## Si, carbon–chlorine defect pair (C_Si–Clᵢ), net magnetization 1 μB (q = 0), 0 μB (q = -1), metastable geometry for q = 0
HSE results
remark: it has rearranged away from the named sites; such values missed their lab check
Franck–Condon energy E_FC in final charge state 0, from the ground-state geometry of initial charge state -1: 0.22 eV
Huang-Rhys parameter for charge state 0, from the relaxed geometry of charge state -1: 16
effective harmonic phonon energy of the q = 0 potential energy curve in the 0/-1 configuration coordinate diagram: 14 meV
Franck–Condon energy E_FC in final charge state -1, from the ground-state geometry of initial charge state 0: 0.26 eV
Huang-Rhys parameter for charge state -1, from the relaxed geometry of charge state 0: 16
effective harmonic phonon energy of the q = -1 potential energy curve in the 0/-1 configuration coordinate diagram: 16 meV

## the reaction Ru(C2H5)Cp(CO)2* → Ru(C2H4)Cp(CO)2* + H* on Ru(10-15) precovered with 8.9 O per nm², 1.69 nm² cell
harmonic transition-state theory on r2SCAN+rVV10//rev-vdW-DF2 results
remark: the same calculation in rev-vdW-DF2 missed its lab check on clean surfaces' barriers; the layer has a lower arrangement that the search missed; the layer rearranges into a higher form than its reference, and a lower one may exist; the search may have missed a lower arrangement of the layer; may be too fast, as any rise to the separated fragments isn't counted; further bonds break past the saddle
log10 of the reactive sticking probability at 300 °C, assuming no blocking by the layer: -0.2

## m-HfO₂, magnesium–scandium defect pair (MgHf–ScHf), most stable configuration of each charge state
DD-r2SCAN results
remark: the supercell may bias an open shell's anisotropy; not checked against measurements
lowest eigenvalue of the elastic dipole tensor in charge state 0 (positive for lattice expansion): -4.6 eV
intermediate eigenvalue of the elastic dipole tensor in charge state 0 (positive for lattice expansion): 0.8 eV
elastic dipole tensor, max. principal value (q = 0, > 0 for expansion): 6.0 eV

## the reaction Ti(CH3CH(CH3)O)4* → Ti(CH3CH(CH3)O)3(CH3C(CH3)O)* + H* on Si-terminated C54-TiSi2(111) precovered with 13.2 H per nm², 1.82 nm² cell
harmonic transition-state theory on r2SCAN+rVV10//rev-vdW-DF2 results
remark: the same calculation in rev-vdW-DF2 missed its lab check on clean surfaces' barriers; the surface itself rearranges; the layer has a lower arrangement that the search missed; the layer rearranges into a higher form than its reference, and a lower one may exist; the search may have missed a lower arrangement of the layer; may include a further rebuilding of the surface; may be too fast, as any rise to the separated fragments isn't counted
base-10 logarithm of the forward reaction rate constant in s⁻¹ at 200 °C: -4.1
base-10 logarithm of the forward reaction rate constant in s⁻¹ at 300 °C: -1.0
base-10 logarithm of the forward reaction rate constant in s⁻¹ at 400 °C: 1.2

## elementary step Co(CO)₃(NO)* + * → Co(CO)₂(NO)* + CO* on Co(0001)
optB88-vdW//rev-vdW-DF2 results
remark: the same calculation in rev-vdW-DF2 missed its lab check; a ligand is bound by another atom than usual; the barrier may be far too high, as the top wasn't joined to the reactant; it probably has a faster way to split; no saddle, as the path falls straight to the products
forward barrier on the proposed reaction coordinate, measured from the adsorbed reactant: 0.32 eV

## oxygen-deficient antipolar Pbca ZrO₂ with cation fractions of 6.25% Al and 3.12% Si compensated by vacancies at 1.56% of the oxygen positions, stress-free, Zr₂₉Al₂SiO₆₃ SQS supercell, one configuration
r2SCAN+rVV10 results
remark: not checked against measurements
shortest pseudocubic lattice parameter: 5.028 Å
pseudocubic lattice parameter b_pc, with a_pc ≤ b_pc ≤ c_pc: 5.067 Å
pseudocubic long-axis length: 5.199 Å

## GaP, silicon–vacancy defect pair (SiGa–VGa), charge state 0, S = 1, approximately Cs symmetry
DD-PBE0 on HSE06 geometries results
combined contribution of all gallium atoms to the net spin magnetisation: 0.20 electrons
combined contribution of all phosphorus atoms to the net spin magnetisation: 1.80 electrons
combined contribution of all silicon atoms to the net spin magnetisation: 0.00 electrons

## bixbyite In₂O₃ (space group Ia3̄, cubic), technetium-on-indium substitution (TcIn), charge +2, spin 1, on the In site with 6 O at a mean 2.19 Å, about C2 symmetry, nucleus: Tc with 6 O at 1.90 to 2.13 Å, part of the defect and with the most spin
PBEsol on HSE06 geometries results
remark: not checked against measurements
eQV_zz/h for the technetium-99 nucleus: 34.0 MHz

## SiO₂/4H-SiC(112̄0) interface, added Si atom (bonded to 4 Si at 2.15 to 2.17 Å; 3.7 Å into the 4H-SiC from the interface) at Si on C's site (charge 0; 3.7 Å into the 4H-SiC from the interface) in a stack
HSE results
remark: one small model of the interface
silicon partial atomic charge (IAO scheme, ground state): -0.27 e

## elementary step SiF(CH₃)₃* + * → SiF(CH₃)₂* + CH₃* on W(110)
rev-vdW-DF2 results
remark: this method missed its lab check; a lower path, on which other bonds change too, may exist; only an estimate, as no saddle converged
forward barrier E_a,fwd, referenced to the adsorbed reactant: 1.27 eV
TS energy vs. gas-phase reactant: 0.73 eV

## perovskite CaTiO₃:La,Na (1 La_Ca + 1 Na_Ca per 8 f.u.), most stable of the arrangements considered, mechanically free, symmetry Pm
r2SCAN+rVV10 results
remark: not checked against measurements
effective coordination number of Na: 7.5
maximum deviation of sodium from its ideal crystallographic position: 0.09 Å
average La bond length: 2.541 Å
shortest La bond length: 2.374 Å
effective coordination number of La: 8.8
maximum deviation of lanthanum from its ideal crystallographic position: 0.14 Å

## gamma-InSe (space group R3m, rhombohedral), carbon interstitial defect (Cᵢ)
r2SCAN+rVV10 with HSE06 band edges results
remark: a lower state may be missing; a charge may not be stable
(+1/0) thermodynamic transition level above the valence band edge: 0.26 eV
donor ionization energy (+1/0): 0.90 eV
acceptor ionization energy (0/−1): 0.47 eV
(0/−1) thermodynamic transition level below the conduction band edge: 0.69 eV

## ZnO, silver–indium defect pair (AgZn–InZn), +1 charge state, S = 1/2, symmetry close to C1
PBEsol on HSE06 geometries results
combined contribution of all silver atoms to the net spin magnetisation: 0.33 electrons
combined contribution of all indium atoms to the net spin magnetisation: 0.00 electrons
combined contribution of all oxygen atoms to the net spin magnetisation: 0.58 electrons
combined contribution of all zinc atoms to the net spin magnetisation: 0.08 electrons

## h-BN-like ZnO with 8.33% Ca substitution on the cation sublattice, layers constrained to be planar, -2% biaxial strain relative to the wurtzite phase's (0001) plane, one Zn₄₄Ca₄O₄₈ SQS cell
r2SCAN+rVV10 results
remark: not checked against measurements
ΔE relative to the wurtzite film: 315.5 meV per formula unit

## wet-etch step in which HCl in water breaks the Zn-Te bond of the ZnTe cluster model Zn(OH)(H₂O)₂-TeH, 3 more waters included explicitly, 1 mol dm⁻³ etchant with its components already associated, metal first takes up the new ligand
ωB97M-V/SMD//B3LYP-D4 results
remark: this method missed its lab check; includes the metal's uptake of water; the metal may hold too few waters
electronic energy of the reactant complex relative to the isolated reactants: -134.4 kJ/mol
ΔE‡_el (separated reactants → TS1, Zn-Cl bond formation): -124.8 kJ/mol
electronic energy of the pre-cleavage intermediate bearing a new non-water ligand on the metal, referenced to the free reactants: -152.7 kJ/mol
electronic energy of TS2 (Zn-Te bond cleavage) relative to the separated reactants: -100.4 kJ/mol
ΔE_elec of the product complex vs. separated reactants: -109.8 kJ/mol

## luzonite AlGa₃As₄, nickel-on-aluminum substitution (NiAl), alloy with ordered site occupancies
DD-RSH-CAM results
remark: may be too deep; less sure for a partly filled d or f shell; this method missed its lab check
acceptor ionization energy (0/−1): 0.05 eV
(0/−1) thermodynamic transition level below the conduction band edge: 1.84 eV

## amorphous InGaZnO4 (cooled at 3 K/ps), O atom (bonded to 2 In and 1 Ga; to 2 In, 1 Ga and 1 Zn without the defect; 3.45 Å from the defect) at interstitial H (charge +1; as a hydroxyl; nearest metals Zn at 2.3 Å, Zn at 2.4 Å, Zn at 2.5 Å, Ga at 2.6 Å and In at 2.9 Å)
r²SCAN results
remark: not checked against measurements; a learned potential made the glass; includes a lasting rearrangement of the glass; without the cell's charged background, about 0.2 eV higher per unit of positive charge; with the core hole its sign may differ
ΔE_B(O 1s, initial state) with respect to the pristine-film O average: -0.87 eV
initial-state contribution to the O 1s binding energy shift, referenced to the same atom with no defect present: -0.36 eV

## (111) face of bare nickel, ordered monolayer of the alkyne C8H6 (R-C≡CH → RCC* + ½ H2, R = phenyl), coverage 3.21 molecules nm⁻², 1 per surface cell
BEEF-vdW on rev-vdW-DF2 geometries results
remark: not checked against measurements
grafting energy per molecule from the vapour onto the ungrafted surface (favourable when negative): -1.45 eV
bare-surface work function Φ_0: 5.28 eV

## gaseous CH2=CF, name: 1-fluorovinyl radical
binary-encounter-Bethe (BEB) theory on G0W0 levels//ωB97X-D3(BJ) results
remark: this method missed its lab check
maximum total EI cross section: 5.53 Å²

## c-BN, carbon–vacancy defect pair (CB–VB), charge -1, spin 1/2, about Cs symmetry, nucleus: B with 4 N at 1.52 to 1.59 Å, 1.52 Å from the atom with the most spin, mean of 2 alike
DD-PBE0 on HSE06 geometries results
¹¹B isotropic HFCC: -18.0 MHz
dipolar hyperfine coupling T of ¹¹B (A∥ = a_iso + 2T): 2.97 MHz
boron-11 quadrupole coupling constant (QCC): 0.48 MHz
local spin population from Voronoi analysis: -0.005 electrons

## Si₂CN₄ (space group Aea2, orthorhombic), ruthenium-on-silicon substitution (RuSi)
DD-RSH-CAM results
remark: a charge may not be stable; a further charge may be stable; the carriers may be the host's own
maximum stable charge state: 2 e
q_min (lowest stable charge state): -4 e

## 4H-SiC (space group P6₃mc, hexagonal), boron-on-carbon substitution paired with a vanadium-on-silicon substitution, 4H polytype, charge 0, on the C site with 4 Si at 1.89 Å and the Si site with 4 C at 1.88 to 1.89 Å, atom: C with 3 Si at 1.88 to 1.89 Å and 1 V at 1.94 Å, 1.9 Å from the defect
PBEsol ΔSCF on r2SCAN geometries results
remark: such values missed their lab check
C 1s binding energy shift with respect to the corresponding site in the pristine bulk: -0.20 eV
C 1s XPS chemical shift vs. the mean of all carbon sites in the defect-free crystal: -0.22 eV

## rutile TiO₂, chromium-on-titanium substitution (CrTi), charge +1, spin 1/2, about C1 symmetry, nucleus: O with 1 Cr at 1.62 Å and 2 Ti at 2.22 Å, 1.62 Å from the atom with the most spin
HSE results
¹⁷O Fermi contact term: 12.6 MHz
electron–nuclear dipolar coupling constant T for ¹⁷O (A∥ = A_iso + 2T): 7.42 MHz
¹⁷O nuclear quadrupole coupling e²Qq/h: -1.31 MHz
η_Q: 0.35
local spin population from Voronoi analysis: -0.132 electrons
site-projected net spin of s character (PAW sphere): -0.003 electrons

## amorphous In-Ga-O with In:Ga = 1:2, Ga atom (bonded to 5 O at 1.88 to 2.04 Å), sample 8, generated by quenching, no defect introduced
r²SCAN results
remark: such values missed their lab check; a learned potential made the glass
quadrupole interaction constant C_Q of the ⁷¹Ga nucleus: -26.2 MHz
asymmetry parameter η of the electric field gradient tensor: 0.20

## cubic diamond (C), germanium–carbon defect pair (Ge_C–Cᵢ), charge +1, C1 but nearly Cs symmetry, local vibrational mode: the 3rd highest of 3 found about its light atoms, mostly of atoms other than the defect's C
r²SCAN results
squared amplitude of the mode's normalized mass-weighted eigenvector on one C atom 1.30 Å from the defect's C: 0.46
fraction of the mode's kinetic energy on a nearby C atom (larger contribution of 2 such atoms): 0.28
squared amplitude of the normalized mass-weighted eigenvector on a nearby C atom (smaller value of 2 such atoms): 0.19

## the reaction Ir(C2H4)2(Cp)* → Ir(cyclo[CCHCHCHCH])(C2H4)2* + H* on Ir(211) precovered with 7.7 O per nm², 1.82 nm² cell
harmonic transition-state theory on rev-vdW-DF2 results
remark: this method missed its lab check on clean surfaces' barriers; may be too fast, as any rise to the separated fragments isn't counted
base-10 logarithm of the forward reaction rate constant in s⁻¹ at 200 °C: 4.7
base-10 logarithm of the forward reaction rate constant in s⁻¹ at 300 °C: 6.0
base-10 logarithm of the forward reaction rate constant in s⁻¹ at 400 °C: 7.0

## α-cristobalite SiO₂(101) with a single-silanol density of 4.9 nm⁻², band of the antisymmetric Si-O stretch of O bonded to Mg and two Si (mixed with the bend of OH bonded to Si; 2 modes per cell) at the reacting site before the step Mg-O-H* + HfCl4 → Mg-O-HfCl3* + HCl (earlier: MgCp2 binds at O-H and loses Cp as CpH, then H2O replaces the grafted group's Cp with OH, releasing CpH), in-plane cell area of 1.6 nm²
r2SCAN+rVV10 results
remark: other bonds also changed, which the equation doesn't show
d_avg of the bonds involved in the stretching mode: 1.658 Å
Cartesian IFC between the bonded atoms in the bond direction: 19.6 eV/Å²
contribution of the assigned motion to the band: 36 %

## amorphous Ga-Zn-O with Ga:Zn = 5:1, O atom (bonded to 2 Ga and 1 Zn; 3.59 Å from the defect) at interstitial H (charge +1; as a hydroxyl; nearest metals Ga at 2.5 Å, Ga at 2.6 Å, Ga at 2.6 Å, Ga at 2.7 Å and Ga at 3.3 Å)
r²SCAN results
remark: not checked against measurements; a learned potential made the glass; includes a lasting rearrangement of the glass; without the cell's charged background, about 0.2 eV higher per unit of positive charge; with the core hole its sign may differ
ΔE_B(O 1s, initial state) with respect to the pristine-film O average: -0.46 eV
initial-state contribution to the O 1s binding energy shift, referenced to the same atom with no defect present: 0.22 eV

## rutile GeO₂, arsenic–gallium defect pair (AsGe–GaGe), most stable configuration of each charge state
DD-r2SCAN results
remark: not checked against measurements
V_rel (q = 0): 1.3 Å3
strain derivative of the formation energy in charge state 0 under tensile biaxial strain in the (001) plane: -27 meV/%
dE_f/dε (uniaxial stress ∥ [100], tensile ε > 0, q = 0): -7 meV/%

## aqueous cleavage of the Si-O bond of Si(OH)3-OAs(OH)2 (a cluster model of arsenic-doped oxide) by H3PO4 with H3O⁺, microsolvated by 3 additional H2O, c(preassociated etchant) = 1 mol/L, associative path
B3LYP-D4/C-PCM results
remark: this method missed its lab check
Gibbs energy change at 25 °C on going from the structure at the foot of the ωB97M-V barrier to the one at its top: 40.1 kJ/mol

## SiH3SiHSiH3 adsorbed on Si-terminated tetragonal MoSi2(112) precovered with 2.4 (CH3)3CN per nm², 1.65 nm² cell
optB88-vdW//rev-vdW-DF2 results
remark: the same calculation in rev-vdW-DF2 missed its lab check on clean surfaces; the layer rearranges into a higher form than its reference, and a lower one may exist
E_f (vs. SiH₄(g), H₂(g)): -0.56 eV

## BaF₂ bulk (space group Fm-3m), etch reaction BaF2(s) + CH3OH(g) → BaF(OCH3)(g) + HF(g)
RPBE//r2SCAN+rVV10 results
remark: only r2SCAN+rVV10 has a lab check's verdict
overall reaction energy per atom removed: 3.55 eV